First-principles data

Calculations on Os on Mg's site in MgO [Fm-3m] (charge +3, spin 3/2, about Oh symmetry, nucleus: Os with 6 O at 1.96 to 1.97 Å, part of the defect and with the most spin) with r2SCAN on HSE06 geometries yield a Voronoi spin population of the atom of 1.972 electrons. Calculations on the band of the bend of OH bonded to two Zn (the higher in wavenumber of 2 such; one mode per cell) at the reacting site after the step O-H* + Si(OEt)4 → O-Si(OEt)3* + EtOH on amorphous InGaZnO4 with 6.9 OH per nm² (1.2 nm² cell) with r2SCAN+rVV10 (remark: not checked against measurements; one small patch, and a learned potential made the glass; the product may have lower forms) yield an I_IR per cell (E ⊥ surface) of 1.6 km/mol. With PBEsol on r2SCAN+rVV10 geometries, we obtain for an unsupported 6-cation-layer (001) slab cleaved from ferroelectric o-Hf0.5Zr0.5O2 (Pca21) (polar axis c, Hf and Zr in alternate planes, with 1 × (F⁻ added on the positive face and O replaced by F on the negative face) per 26 Å² cell) (remark: not checked against measurements; rough, as the bare film leaves this phase) a ΔE_rxn per surface charge pair for bare slab + HF → modified slab + H2O of -1.275 eV. Calculations on S on N's site next to S on N's site in wurtzite AlN [P63mc] (charge -1, spin 1/2, about Cs symmetry, nucleus: N with 4 Al at 1.83 to 1.89 Å, 1.89 Å from the atom with the most spin, mean of 2 alike) with PBEsol on HSE06 geometries yield an a_iso(¹⁴N) of 36.0 MHz, a dipolar hyperfine coupling T of ¹⁴N (A∥ = A_iso + 2T) of 1.62 MHz, a ¹⁴N quadrupole coupling constant e²qQ/h of -0.57 MHz and a Voronoi spin population of the atom of 0.049 electrons. With r²SCAN, we obtain for I in an interstitial position in Ni2Al3 [P-3m1, no. 164] (most stable site, I takes a site of Al and pushes that atom out, I next to 6 Ni and 6 Al, host Al displaced off the lattice sites, I taken from I2 gas) (remark: not checked against measurements; the lowest interstitial has a host atom off its site, which may take a high barrier to reach; in the undisturbed crystal it would dissolve less, bind to vacancies much more strongly and perhaps move faster) a solution energy E_sol excluding zero-point energy of 4.44 eV and an E_sol (with ZPE) of 4.46 eV. With transition-state theory with Eckart tunneling on ωB97M-V//ωB97X-D3(BJ) (ωB97X-V for some structures), we obtain for the vapor-phase abstraction reaction of (ethylbenzene)(1,3-butadiene)ruthenium with O to Ru(cyclo[C(CH2CH2)CHCHCHCHCH])(CH2CHCHCH2) + OH (PhEt: ethylbenzene) (remark: not checked against measurements; in ωB97M-V at 300 °C it's limited by collisions, so only an upper bound; overstated, as the saddle lies below the reactants; the pair may be trapped as a complex) a base-10 logarithm of the limiting high-pressure rate constant k_∞ in cm³ molecule⁻¹ s⁻¹ at 100 °C of -9.2, a base-10 logarithm of the limiting high-pressure rate constant k_∞ in cm³ molecule⁻¹ s⁻¹ at 200 °C of -9.2, a base-10 logarithm of the limiting high-pressure rate constant k_∞ in cm³ molecule⁻¹ s⁻¹ at 300 °C of -9.2 and a base-10 logarithm of the limiting high-pressure rate constant k_∞ in cm³ molecule⁻¹ s⁻¹ at 400 °C of -9.1. Calculations on the band of the O-H stretch of hydrogen-bonded OH bonded to Si (the lower in wavenumber of 2 such; 4 modes per cell) at the reacting site before the step O-H* + HfCl4 → O-HfCl3* + HCl on α-quartz SiO2(0001) covered with geminal silanols at a density of 9.7 nm⁻² (1.4 nm² cell) with rev-vdW-DF2 (remark: such values missed their lab check in r2SCAN+rVV10) yield a harmonic freq. (intensity-weighted avg.) of 3258 cm⁻¹. With DD-RSH-CAM, we obtain for Au on B's site in cubic BAs [F-43m] a maximum stable charge state of 1 e.